DFT results

With rev-vdW-DF2, we obtain for the band of the symmetric C-H stretch of CH2 bonded to two C (mixed with the symmetric C-H stretch of CH2 bonded to C and Si; one mode per cell) at the reacting site after the step Si-H* + Si(nPr)(OMe)3 → Si-Si(nPr)(OMe)2* + MeOH on H/Si(100)-(2×1) at 1 ML coverage (one H on each dimerized Si) (A$_{cell}$ = 1.2 nm²) (remark: the product may have lower forms) a mean length of the stretching bonds of 1.107 Å.